DFT results

the reaction Mo(EtCp)* + H* → Mo* + EtCpH* on Mo(110) (EtCpH: 1-ethylcyclopentadiene) was studied in optB88-vdW//rev-vdW-DF2 (remark: this method puts whole depositions too far uphill), where its reaction energy at infinite separation of the adsorbed species equals 0.59 eV.
the reaction CHC* → CH* + C* on Ru(0001) precovered with 3.9 CN per nm² (surface cell area 1.02 nm²) was studied in r2SCAN+rVV10//rev-vdW-DF2 (remark: not checked against measurements), where its reaction energy at infinite separation of the adsorbed species equals -0.20 eV.
The etch step (*O)3Si(CH3) + HF(g) + NH3(g) → (*O)2SiF(CH3) + *OH + NH3(g) (HF breaking the Si-O back bond, with NH3 as the proton's relay) on amorphous SiO2 slab with 4.1 Si-bound CH3 groups per nm² of surface (reacting Si initially has nearest neighbors O at 1.62, 1.64 and 1.67 Å and C at 1.85 Å and loses its bond to the one at 1.62 Å, 1.45 nm² cell) was studied in r2SCAN+rVV10 (remark: not checked against measurements; may include the release of crowding strain; one patch of a glass that a learned potential made; one site of one small amorphous model), where its ΔE (separated reactants → separated products) equals -0.21 eV and its energy of the adsorbed products relative to the separated reactants equals -0.76 eV.
Within optB88-vdW//rev-vdW-DF2, the reaction Si(CH3)3(N(CH3)2)* → Si(CH3)3* + N(CH3)2* on W(110) (remark: not checked against measurements) is found to have a reaction energy at infinite separation of the adsorbed species of -0.94 eV.
The etch step (*Ge)SiCl3 + *Ge-Cl → *Ge-*Ge + SiCl4(g) (SiCl4 leaving, with a neighbour's Cl; once the site has reacted with 2 Cl2; Ge in place of three of the site's Si neighbours) on Si(100)-(2×1):Cl with one Cl on each dimer atom (1.18 nm² surface cell) was studied in RPBE//r2SCAN+rVV10 (remark: r2SCAN+rVV10 missed its lab check on desorption; includes the strain of a crowded layer; other bonds change too), where its reaction energy including product desorption equals -3.41 eV.
Within RPBE//rev-vdW-DF2, CHCHC* → CHC* + CH* on Rh(111) precovered with 7.9 O atoms/nm² (surface cell area 1.01 nm²) (remark: not checked against measurements; the layer rearranges into a higher form than its reference, and a lower one may exist; the search may have missed a lower arrangement of the layer) is found to have a reaction energy at infinite separation of the adsorbed species of 0.48 eV.
The reaction Hf(NEtMe)4 → HfC12H32N4(H)* (in which the surface's O-H bond parts, with what it took from the surface in brackets; Hf(NEtMe)4 = tetrakis(ethylmethylamido)hafnium) at a full inhibitor layer of trimethoxy(propyl)silane (bound by Si(nPr)(OMe)3 + H* → SiC5H13O2* + CH4O; 2.5 per nm²) on amorphous HfO2 with 6.7 OH per nm² (1.19 nm² cell) was studied in r2SCAN+rVV10 (remark: not checked against measurements; one patch of a glass that a learned potential made; other bonds change too), where its energy of the adsorbed products relative to the separated reactants equals 0.22 eV.